DFT results

When F incorporated on the O sublattice (F$_\text{O}$) in ordered Hf$_{0.5}$Zr$_{0.5}$O$_2$ (space group Pc) (polar orthorhombic phase, Hf and Zr in alternate (001) planes, charge 0, spin 1/2, on the O site with 1 Hf and 2 Zr at a mean 2.11 Å, about C1 symmetry, nucleus: Zr with 7 O at 2.07 to 2.22 Å, 3.33 Å from the atom with the most spin) is calculated with r2SCAN on HSE06 geometries (remark: hardly checked against measurements for such a metal; the orbital term is left out, and may be large; the isotropic part lacks core polarization; in a test radical the isotropic part was over 25% off the all-electron value), the axial ⁹¹Zr hyperfine coupling b (A∥ = a + 2b) is -3.46 MHz.

We ran r2SCAN meta-GGA on glide on (0001) with slip vector 1/3[11-20] in AuSn (space group P6$_3$/mmc) (interplanar spacing 1.40 Å at the slip plane) (remark: not checked against measurements) and found that its unstable stacking fault energy (relaxed only along the normal) is 565 mJ/m², its fraction of the slip at the energy's maximum (relaxed only along the normal) is 0.5 and its greatest restoring stress (relaxed only along the normal) is 6.13 GPa.